r²SCAN gives Co1 Si1 V1 (space group Pnma, #62) (+2% (010) biaxial strain) (remark: doubtful) an E(ε) − E(0) of 9.109 meV/atom.

GGA-PBEsol gives B3 O15 P3 Pb1 Sr2 (space group C2, #5) (uniaxially strained by +3% along [100]) an E(ε) − E(0) of 3.814 meV/atom and a uniaxial normal stress (compression negative) of 3.594 GPa.

r²SCAN predicts that Ga1 N6 Sc5 (space group C2/m, #12) (biaxially strained by +3% in the (001) plane, cell otherwise fixed) (remark: doubtful: two programs disagree under PBEsol) has an E(ε) − E(0) of 30.97 meV/atom.

r²SCAN predicts that brownmillerite Ba₂In₂O₅ (-1% (001) biaxial strain) has an E(ε) − E(0) of 2.263 meV/atom and a mean in-plane stress (negative in compression) of -1.937 GPa.

HSE predicts that Al1 Au6 La2 (space group P3̄m1, #164) (uniaxial [0001] strain of +1.6%, laterally clamped) (remark: doubtful) has an E(ε) − E(0) of 2.399 meV/atom.

GGA-PBEsol gives K2 O6 Ti1 Zr1 (space group Cm, #8) (uniaxial [100] strain of +1.6%, laterally clamped) an E(ε) − E(0) of 1.541 meV/atom and a uniaxial normal stress (compression negative) of 2.314 GPa.

Stillinger-Weber (force field) gives Hg3 Se4 Te2 Zn3 (space group Cm, #8) (+0.8% (100) biaxial strain) an E(ε) − E(0) of 0.906 meV/atom and a mean in-plane stress (negative in compression) of 0.659 GPa.

SevenNet-l3i5 (machine-learned potential) gives Au6 In5 (space group C2/m, #12) (uniaxially strained by -1.5% along [100]) (remark: doubtful: it relaxed to a cell whose proportions differ from the given one's by over 8%) an E(ε) − E(0) of 0.327 meV/atom and a uniaxial normal stress (compression negative) of -0.292 GPa.

PET-OMat-S (machine-learned potential) gives Ag1 Ga4 Ni1 (space group P4/mmm, #123) (uniaxial [001] strain of -3%, laterally clamped) an E(ε) − E(0) of 4.771 meV/atom and a uniaxial normal stress (compression negative) of -3.025 GPa.

MACE-MPA-0 (machine-learned potential) gives Ag4 Co1 Cu3 (space group P3m1, #156) (-0.75% (101̄0) biaxial strain) an E(ε) − E(0) of 0.813 meV/atom and a mean in-plane stress (negative in compression) of -1.161 GPa.

MACE-MPA-0 (machine-learned potential) gives Cs2NaVI6 (space group P-3m1) (+3% shear strain between [1-100] and [0001]) an E(ε) − E(0) of 0.378 meV/atom and a shear stress σ_s of 0.087 GPa.

PET-OMAD-S (machine-learned potential) predicts that tetragonal AgInS₂ (+1.5% (001) biaxial strain) has an E(ε) − E(0) of 1.354 meV/atom and a mean in-plane stress (negative in compression) of 0.611 GPa.

r²SCAN predicts that Au4 Bi1 In2 Sb1 (space group Amm2, #38) (uniaxially strained by -0.8% along [010]) (remark: doubtful) has an E(ε) − E(0) of 0.056 meV/atom.

PET-MAD-S 1.6+D3(BJ) (machine-learned potential) predicts that Ga2 In4 Se3 Te3 (space group P3m1, #156) (biaxially strained by +2.4% in the (0001) plane, cell otherwise fixed) has an E(ε) − E(0) of 9.163 meV/atom and a mean in-plane stress (negative in compression) of 1.901 GPa.

GFN1-xTB (tight binding) gives Cu8 Ga1 (space group I4/mmm, #139) (uniaxially strained by -1% along [001]) an E(ε) − E(0) of 0.217 meV/atom and a uniaxial normal stress (compression negative) of -0.296 GPa.

MACE-MPA-0 (machine-learned potential) gives CoPt2Ni3Si6 (space group P4mm) (-1% uniaxial strain along [110]) an E(ε) − E(0) of 0.918 meV/atom and a uniaxial normal stress (compression negative) of -2.325 GPa.